Calculated properties

crystal  symmetry  case  functional  remark  result
RbKGa2H2  Cm  -  PBEsol  -  mixing enthalpy with respect to R-3m KGaH and R-3m RbGaH 2.095 meV/atom
tetragonal Br4HK5  I4/mmm  Cs atom occupying a K lattice site (CsK) (next to 6 Br), sublattice concentration 1/15  HSE06  -  calculated largest spacing between adjacent energy levels near the Fermi level 4.096 eV; calculated E_LUMO − E_HOMO 4.096 eV
TaNbInC  P-6m2  neutral Ta interstitial, 32-atom cell  PBEsol  -  electronic density of states near the Fermi level (within about 0.4 eV) 0.418 states/eV per atom
(001)-oriented tetragonal chromous bromide surface  P42/mnm  9.4 Å thick layer  vdW-DF2  -  maximum atom-resolved spin moment 3.753 Bohr magnetons
rhombohedral Ge3Sc8Se4Sn  R-3m  -  PET-OMAD-S (machine-learned potential)  -  θ_D from the mean sound velocity 348.3 K
hexagonal BaInPt2  P63/mmc  -  HSE06  doubtful  electronic density of states near the Fermi level (within about 0.4 eV) 0.323 states/eV per atom
Ca3Cu7Mg2  R-3m  -  PBEsol  -  volume 17.2 Å3/atom
cubic AuCa2Ga  Fm-3m  Al atom occupying a Ga lattice site (AlGa), sublattice concentration 1/8  r²SCAN  -  electronic density of states near the Fermi level (within about 0.4 eV) 0.546 states/eV per atom